Calculated properties

HfTi2NiPd3As4 (Pm)
functional: r2SCAN meta-GGA
Pd 4d PDOS per atom integrated over occupied states: 9.2
mean energy of the filled palladium 4d states measured from the Fermi level: -3.79 eV
As 4s PDOS per atom integrated over occupied states: 1.6
mean energy of the filled arsenic 4s states measured from the Fermi level: -12.18 eV
As 4p PDOS per atom integrated over occupied states: 3.8
mean energy of the filled arsenic 4p states measured from the Fermi level: -4.30 eV